Computed values

- MgTe2O5 (Pbcn, no. 60): r2SCAN meta-GGA mean electron effective mass 1.10 m_e
- Na2Al2O(BO3)2 (P-31c): r2SCAN meta-GGA mean electron effective mass 0.54 m_e
- BiTlTeSe (R3m, no. 160): r2SCAN+rVV10 mean electron effective mass 0.15 m_e
- PdLa5Se8 (I-4, no. 82): r2SCAN+rVV10 mean electron effective mass 7.90 m_e
- Tl2BeF4 (Pnma): r2SCAN meta-GGA mean electron effective mass 0.68 m_e
- InLuO3 (P6_3cm, no. 185): r2SCAN meta-GGA mean electron effective mass 0.36 m_e
- C16H17NO5 (P-1, no. 2): r2SCAN+rVV10 mean electron effective mass 5.40 m_e
- KYb(NH2)4 (C2/c): r2SCAN meta-GGA mean electron effective mass 31.00 m_e